Calculated properties

formula & symmetry & case & method & remark & electron affinity [eV] & measured \\
\hline
MgSnGe$_{2}$O$_{6}$(001) & C2/c, No. 15 & film thickness 10.7 Å & HISS & - & 2.68 & - \\
Pb2CdO2I2 & - & N substituting for O in a sheet, 1 in 10 & HSE06 & - & 4.79 & - \\
SrCuAs(11$\bar{2}$0) & P$\bar{6}$m2, No. 187 & film thickness 4.2 Å & vdW-DF2 & - & 3.28 & - \\
Ca$_{2}$CdAsBi(100) & Cmc2$_{1}$, No. 36 & film thickness 8.9 Å & LDA & - & 3.71 & - \\
CdSn$_{2}$O$_{2}$Br$_{2}$ & C2/m, No. 12 & two-dimensional crystal, 3L & HSE12s & - & 3.46 & - \\
ordered RbCl$_{0.8}$I$_{0.2}$(100) & C2/m, No. 12 & film thickness 13.6 Å & LAK & - & 0.84 & - \\
osmium ditelluride & - & thin film exposing the (010) face, ca. 13 Å thick, outermost tellurium exchanged for selenium & HSE06 & - & 4.51 & - \\
CsCl2 & I4/mmm & (110) surface, 10.0 Å film & LDA & - & 3.41 & - \\
Ag$_{2}$HgGeS$_{2}$Te$_{2}$(110) & Fmm2, No. 42 & film thickness 12.0 Å & HSE12 & doubtful: this k-mesh is coarse for a metal & 3.95 & - \\
yttrium fluoroselenide(101) & P4/nmm, No. 129 & film thickness 10.1 Å & HSE06 & - & 2.23 & - \\
hexagonal La2O3 & P-3m1 & (10-11) surface, 5.9 Å film & r²SCAN & - & 0.89 & La2O3 (P-3m1): electron affinity = 1.9 eV \\
cobalt trichloride & - & two-dimensional crystal & PBEsol & - & 5.26 & - \\